DFT results

* hexagonal SrAu3Ni2 (P6/mmm): vdW-DF-cx density of states within about 0.2 eV of the Fermi level 0.660 states/eV per atom, largest spin moment on one atom 0.000 μB
* monoclinic ZrNbSnS6 (Cm): rev-vdW-DF2 volume 21.7 Å³/atom
* tetragonal ordered In0.5Al0.5P0.5As0.5 (I41md): LDA (VWN) density of states within about 0.2 eV of the Fermi level 0.390 states/eV per atom
* tetragonal Mg2AgAlTe4 (I-42m), -0.5% biaxial strain in the (100) plane: GW (G0W0 from HSE06) calculated band gap 3.18 eV